Simulation summary

r²SCAN gives Zr4IrCu (Cmmm) a colour CIELAB (L*) of 82, a colour CIELAB (a*) of -1, a colour CIELAB (b*) of 2 and a colour CIELAB (C*) of 2.